ScBa$_2$O$_4$ (I4/mmm)
functional: HSEsol
calculated band gap: 0.00 eV

Zn$_2$Mn$_6$CN (Fm$\bar{3}$m)
functional: mBEEF
magnetization M: 2.10 μB/atom

PbNaTeF (P4/nmm), at 6 gigapascals
functional: r2SCAN
remark: without LO-TO splitting
top zone-centre optical mode: 298 cm-1

ordered Cd$_{0.8}$Hg$_{0.2}$S$_{0.8}$Te$_{0.2}$ (Imm2), (001)-plane biaxial strain: -2%
functional: PBEsol
total energy per atom referenced to zero strain: 3.169 meV/atom
average in-plane stress (tensile positive): -0.967 GPa

ordered Cu$_2$ZrSe$_{1.5}$S$_{1.5}$ (Cm), (001)-plane biaxial strain: -3%
functional: MN15
calculated band gap: 2.56 eV

Al$_3$Rh$_2$Pd (P$\bar{3}$m1)
functional: PBEsol
ΔH$_f$: -0.98 eV/atom

Ni$_2$Pt$_3$Ba (P6/mmm)
functional: PBEsol
minimum optical phonon frequency ω$_{min}$ at the Γ point (imaginary modes negative): 85.33 cm-1

SnZr$_4$C$_2$As (P$\bar{6}$m2)
functional: PET-OMAD-S (machine-learned potential)
bulk modulus: 138 GPa

CoSrO$_6$Br (P312), +1% axial strain in the [0001] direction
functional: r2SCAN
total energy per atom referenced to zero strain: 0.517 meV/atom
applied uniaxial stress (σ > 0 for tension): 1.326 GPa

ZrSn$_2$S$_3$Se$_3$ (P3m1), at 1 gigapascals
functional: HSE06
calculated band gap: 1.38 eV

ZnBeS$_2$ (Pmc2$_1$)
functional: PET-MAD-S 1.6 (machine-learned potential)
bulk modulus: 84 GPa

NiVTi$_2$ (P4/mmm)
functional: HSE06
elastic stiffness coefficient c$_{44}$: 58.10 GPa

Cu$_4$ZrIn (F$\bar{4}$3m)
functional: HSE06
bulk modulus: 124 GPa

AgZrZnSn (Pmmm), on the lattice of MgZrZnSn
functional: r2SCAN
calculated band gap: 0.00 eV

Sr$_2$SiO$_4$ (I4/mmm)
functional: r2SCAN
electron band mass: 0.54 m₀

V4CuRe3As4 (I4mm)
functional: PBEsol
density of states within about 0.4 eV of the Fermi energy: 0.622 states/eV per atom
max. Γ phonon freq. (computed cell): 350.7 cm-1